1. CePtSi (space group I41md), at 1.5 GPa: hybrid DFT (HSE06) theoretical band gap 0.00 eV; vs expt.: CePtSi (I41md) at ambient pressure: band gap 0 eV (a metal, no gap)
2. strontium nickel tin silicide (Sr<sub>2</sub>Ni<sub>2</sub>SnSi<sub>3</sub>) (space group Cm, no. 8), uniaxial [100] strain of +1.5%: r2SCAN+SOC theoretical band gap 0.00 eV
3. MoF3 (space group Pm-3m): SCAN theoretical band gap 1.11 eV
4. lithium niobite (LiNbO<sub>2</sub>): PBEsol+DMFT theoretical band gap 1.87 eV
5. FeCo5Zn2 (space group I4/mmm): PBEsol+DMFT theoretical band gap 0.00 eV
6. tantalum tungsten sulfide (TaWS<sub>5</sub>) (space group C2/c, no. 15), at 3 GPa: DFT (LDA) theoretical band gap 0.00 eV
7. chalcopyrite copper thiogallate: hybrid DFT (HSE06) theoretical band gap 2.20 eV; vs expt.: band gap 2.43 eV (chalcopyrite, direct)
8. Co2Ga2Ge (space group P-3m1), +1% biaxial strain in the (0001) plane: BLYP theoretical band gap 0.00 eV